Calculated properties

neutral Sc atom interacting with a neutral Cs atom in vacuum, ΔE = E_pair − ΣE_atom, lowest electronic state identified; scalar-relativistic MP2 (remark: not checked against measurements); interatomic potential energy U(r) at r = 1.5 Å 32.20 eV; interatomic potential energy U(r) at r = 1.6 Å 23.08 eV; interatomic potential energy U(r) at r = 1.8 Å 11.77 eV; interatomic potential energy U(r) at r = 2 Å 6.016 eV; interatomic potential energy U(r) at r = 2.2 Å 3.163 eV; interatomic potential energy U(r) at r = 2.4 Å 1.829 eV
an isolated pair of neutral S and Co atoms, lowest electronic state found, relative to the separate atoms; scalar-relativistic CCSD(T) (remark: not checked against measurements); interatomic potential energy U(r) at r = 1.2 Å 20.27 eV; interatomic potential energy U(r) at r = 1.3 Å 11.74 eV; interatomic potential energy U(r) at r = 1.4 Å 5.912 eV; interatomic potential energy U(r) at r = 1.5 Å 2.008 eV; interatomic potential energy U(r) at r = 1.6 Å -0.462 eV